Simulation summary

Compound & Method & Work of separation [J/m²] & Shortest distance across [Å] & Contact potential [eV] \\
\hline
NaCl-type holmium monosulfide (100) grown on α-Pt$_2$Si(112) & r²SCAN+rVV10 & 2.38 & 2.85 & -2.90 \\